formula & functional & remark & work per unit area to separate the interface into two free surfaces [J m-2] \\
\hline
hexagonal La$_{10}$Si$_{8}$O$_{3}$ (10$\bar{1}$0)/rhombohedral sodium bismuthate (0001) interface & r2SCAN+rVV10 & this method failed a lab check: work of separation & 2.67 \\